DFT results

At the HSE03 level, the (100) Cs$_{2}$IrFCl$_{5}$ surface (I4mm, tetragonal) (14.2 Å slab) shows a largest spin moment on one atom of 0.586 μB.